Simulation summary

r²SCAN predicts that Zr5Au3S (P63/mcm) has a formation energy per atom of -0.8 eV atom⁻¹.